Computed values

non-crystalline In-Zn oxide of metal composition In:Zn = 1:5, Zn atom (bonded to 4 O; 3.61 Å from the defect) at interstitial H (charge -1; as a hydroxyl; nearest metals Zn at 2.5 Å, Zn at 2.6 Å, Zn at 2.6 Å, Zn at 2.7 Å and In at 2.7 Å)
functional: HSE06 on r²SCAN geometries
remark: such values missed their lab check; a learned potential made the glass; it may ionize in a larger cell; metals trap two of the electrons, and in HSE06 such forms are almost never as stable as charge +1; includes a lasting rearrangement of the glass
quadrupole coupling C_Q of ⁶⁷Zn: 17.4 MHz

H/Si(100)-(2×1) at 1 ML coverage (one H on each dimerized Si), band of the C-C stretch of CH3 bonded to C (mixed with the rock of CH3 bonded to C; the higher in wavenumber of 2 such; one mode per cell) at the reacting site after the step Si-H* + Ru(EtCp)(dmpd) → Si-Ru(EtCp)* + Hdmpd (dmpd = 2,4-dimethylpentadienyl), computational cell 1.2 nm² in area
functional: DFT-PBEsol
remark: not checked against measurements; the product may have lower forms; rough, from few k-points
infrared intensity (per cell, summed over both in-plane directions): 0.2 km/mol

Ta2N (P-3m1), free-standing 0.44 nm thick (10-10) film, 5 atomic layers, both faces Ta-terminated and cut 0.89 Å above the next Ta layer, 300 K, current along [1-210]
functional: RPBE on rescaled r²SCAN geometries
remark: not checked against measurements
ballistic conductance per width: 6.89 G₀/nm
ballistic conductance per cross-sectional area: 1.19 ×10¹⁵ S/m²
ratio to the bulk's ballistic conductance per area: 1.75
ratio to the bulk's conductivity (at the same constant relaxation time): 1.19

the reaction AlH(CH3)2* → AlH(CH3)* + CH3* on Al-terminated γ-TiAl(110) precovered with 17.5 Al per nm², 1.37 nm² cell
functional: harmonic transition-state theory on r²SCAN+rVV10//rev-vdW-DF2
remark: the same calculation in rev-vdW-DF2 missed its lab check on clean surfaces' barriers; the barrier may be far too high, as the top wasn't joined to the reactant; no saddle, as the path falls straight to the products; the slab's lower magnetic state isn't used
log10 of the backward rate constant in s⁻¹ (300 °C, per site at unit coverages): 9.1
log10 of the reaction probability per collision from the gas (300 °C): 0.0

clean gold (111) surface, ordered monolayer of the thiol C11H22S (R-SH → RS* + ½ H2, R = undec-10-enyl), grafting density 5.49 molecules/nm², 2 per simulation cell
functional: rev-vdW-DF2
remark: this kind of calculation missed its lab check; without the metal adatoms that real thiolates bind; such changes were mostly too negative; without the herringbone reconstruction
change in work function on coating: -1.15 eV

ceria (CeO2) (Fm-3m), interstitial Ar
functional: DFT-r2SCAN
remark: the spin is unsure; a lower state may be missing; the guest may have taken a host atom's site
unpaired electrons (charge +2): 2
local moment on the Ar atom (charge +2, in its PAW sphere): 0.00 μB

β-Si3N4(0001) with 6.0 NH2 and 6.0 NH per nm², reaction N-AlMe(NH2)* + NH3 → N-Al(NH2)2* + CH4 (co-reactant's ligand exchange; following N-H* + AlMe3 → N-AlMe2* + CH4 and then N-AlMe2* + NH3 → N-AlMe(NH2)* + CH4; the grafted Al is bonded to one N and two NH2 of the surface), 1.50 nm² cell
functional: transition-state theory on r²SCAN+rVV10
remark: this method missed its lab check on barriers
log10 of the rate of crossing the barrier in s⁻¹ (from the gas at 1 Torr, per free site, 100 °C): -11.8
log10 of the rate of crossing the barrier in s⁻¹ (from the gas at 1 Torr, per free site, 200 °C): -8.8
log10 of the rate of crossing the barrier in s⁻¹ (from the gas at 1 Torr, per free site, 300 °C): -6.7
log10 of the rate of crossing the barrier in s⁻¹ (from the gas at 1 Torr, per free site, 400 °C): -5.3
log10 of the rate constant of crossing the barrier in s⁻¹ (from the adsorbed state, 100 °C): -7.6
log10 of the rate constant of crossing the barrier in s⁻¹ (from the adsorbed state, 200 °C): -3.5

the aqueous cleavage of the Ta-N bond of TaO(OH)2-NHTaO(OH)2 (a cluster model of the oxidised surface of a nitride of Ta) by F⁻, 3 further explicit waters, etchant at 1 mol/L, a path on which the metal first binds the new group
functional: LC-ωPBE-D3(BJ)/SMD//B3LYP-D4
remark: this method missed its lab check; the metal has fewer neighbors than in many solids, so may react far more easily than its film; the metal may hold too few waters; ωB97M-V's barriers on metals are below measured ones; forms with a further bridge, which can be much lower, were left out
Gibbs energy barrier at 25 °C (largest rise from the reactants or any minimum reached first): 44.0 kJ/mol
log10 of the Eyring rate per bond in s⁻¹ (25 °C, 1 mol/L of etchant): 5.1

Σ5 (210)[001] symmetric tilt GB in CsCl-type RuAl with Cu on Al sites, GB solute coverage = 2.51 atoms nm⁻²
functional: LAK + Landauer transport
remark: the same calculation in r2SCAN missed its lab check on pure metals' clean boundaries; may not be converged
specific resistance added to the clean boundary's: -0.070 fΩ m²
specific resistance: 1.87 fΩ m²
mean electron reflection probability: 71.4 %
Landauer conductance per area: 0.3809 ×10¹⁵ S/m²

reaction Rh(EtCp)(CO)2* → Rh(EtCp)(CO)* + CO* on Rh(111) precovered with 7.6 CO per nm², slab area 1.57 × 10⁻¹⁴ cm² per cell
functional: RPBE//rev-vdW-DF2
remark: any barrier to entering the layer is left out
energy of the transition state relative to the gas-phase reactant: -0.07 eV

AlIr (Pm-3m), vacancy-mediated migration of magnesium, substitutional on the Ir site, paired with V_Ir
functional: DFT-r2SCAN
Bader charge of Mg (at the transition state): 1.59 e
magnetic moment of Mg (at the transition state): 0 μB
relaxation volume (at the transition state): 7.8 Å³
shortest Mg-Al distance (at the transition state): 2.64 Å
shortest Mg-Ir distance (at the transition state): 2.78 Å

In-Ga-Zn oxide (amorphous, 2:1:2 metal atomic ratio), Zn atom (bonded to 4 O; 2.75 Å from the defect) at an O vacancy (charge +2; the missing O was bonded to 3 In and 1 Zn; nearest metals Zn at 2.0 Å, In at 2.2 Å, In at 2.6 Å, Zn at 2.8 Å and In at 3.2 Å)
functional: HSE06 on r²SCAN geometries
remark: such values missed their lab check; a learned potential made the glass
quadrupole coupling C_Q of ⁶⁷Zn: -27.6 MHz